Formula, Space group, System, Method, Remark, Result
Nb4Mo, I4/m, -, DFT (PBEsol), -, lowest optical phonon at the zone centre (negative if imaginary) 167.2 cm⁻¹
YInN2, "Pmn21, No. 31", -, PET-MAD-S 1.6 (machine-learned potential), -, lowest optical phonon at the zone centre (negative if imaginary) 88.55 cm⁻¹
V10InGa, "C2/m, No. 12", (100) in-plane biaxial strain of +2%, r2SCAN meta-GGA, -, lowest optical phonon at the zone centre (negative if imaginary) 60.28 cm⁻¹
Sr4Po3S, "Pm-3m, No. 221", -, r²SCAN+D3(BJ)-ATM, -, lowest optical phonon at the zone centre (negative if imaginary) -40.26 cm⁻¹; mean electronic relative permittivity 5.682; long-wavelength refractive index (mean over directions) 2.384; birefringence (extraordinary less ordinary index) 0.000
ZrCoNiSi2, "I-4m2, No. 119", "ε_[001] = +2%, uniaxial", r2SCAN meta-GGA, -, lowest optical phonon at the zone centre (negative if imaginary) 163.7 cm⁻¹
YbOCl (ytterbium oxychloride), "R-3m, No. 166", P = 2 GPa, r²SCAN+D3(BJ), -, lowest optical phonon at the zone centre (negative if imaginary) 79.98 cm⁻¹
BaSnF6 (barium hexafluorostannate), "Fm-3m, No. 225", (001) in-plane biaxial strain of +1.6%, r2SCAN meta-GGA, -, lowest optical phonon at the zone centre (negative if imaginary) 34.29 cm⁻¹; mean electronic relative permittivity 1.774; long-wavelength refractive index (mean over directions) 1.332; birefringence (extraordinary less ordinary index) 0.003
Ru2AuGa4, "I4/mmm, No. 139", -, HSE06 hybrid DFT, -, lowest optical phonon at the zone centre (negative if imaginary) 18.81 cm⁻¹
Fe4Ga3, "I4/mmm, No. 139", at the lattice parameters of Fe4Al3, PET-OMat-S (machine-learned potential), -, lowest optical phonon at the zone centre (negative if imaginary) 87.07 cm⁻¹
CaLa2TiO6, "R3, No. 146", -, r2SCAN meta-GGA, doubtful, lowest optical phonon at the zone centre (negative if imaginary) 51.58 cm⁻¹; mean electronic relative permittivity 4.741; long-wavelength refractive index (mean over directions) 2.178; birefringence (extraordinary less ordinary index) -0.054
BaCuGe3, I4mm, on the lattice of BaAuGe3, HSE12, -, lowest optical phonon at the zone centre (negative if imaginary) 88.92 cm⁻¹
Sc6Sb2PS3, "C2/m, No. 12", at the lattice parameters of Sc6As2PS3, DFT (PBEsol), -, lowest optical phonon at the zone centre (negative if imaginary) 88.79 cm⁻¹
Sn6STe5, "P-3m1, No. 164", P = 4 GPa, DFT (PBEsol), -, lowest optical phonon at the zone centre (negative if imaginary) 38.77 cm⁻¹
Mg2AgGaTe4, "I-42m, No. 121", "ε_[001] = +1.5%, uniaxial", DFT (PBEsol), -, lowest optical phonon at the zone centre (negative if imaginary) 37.35 cm⁻¹
CaSn2Te3, "P-3m1, No. 164", -, DFT (PBEsol), -, lowest optical phonon at the zone centre (negative if imaginary) 55.43 cm⁻¹
HfSi2 (hafnium disilicide), "P6222, No. 180", -, HSE06 hybrid DFT, -, lowest optical phonon at the zone centre (negative if imaginary) 104.1 cm⁻¹